Simulation summary

According to r2SCAN, ScN in Fm-3m (in shear on (111) along [11-2], other stresses relaxed) has a shear modulus (at small strain) of 161 GPa.
At the r2SCAN level, intermetallic CuBe in #221 ((110)[001] shear loading, all other σ_ij = 0) shows a shear modulus (at small strain) of 140 GPa.